DD-PBE0 on HSE06 geometries run on β-Ga2O3, calcium replacing gallium neighboring a missing oxygen atom, charge 0, spin 1/2, on the O site with 3 Ga at a mean 1.91 Å and the Ga site with 6 O at a mean 2.00 Å, about C1 symmetry, nucleus: Ca with 5 O at 2.14 to 2.31 Å, part of the defect, 3.21 Å from the atom with the most spin (remark: this charge is never the stable one) finished: ⁴³Ca nuclear quadrupole coupling constant = -6.91 MHz, integrated spin magnetization in the atom's Voronoi volume = 0.095 electrons
r²SCAN on HSE06 geometries run on α-Al2O3 [No. 167], calcium replacing aluminum neighboring a missing oxygen atom, charge 0, spin 1/2, about C1 symmetry, nucleus: Ca with 5 O at 2.09 to 2.44 Å, part of the defect, 3.03 Å from the atom with the most spin finished: ⁴³Ca nuclear quadrupole coupling constant = -4.65 MHz, integrated spin magnetization in the atom's Voronoi volume = 0.185 electrons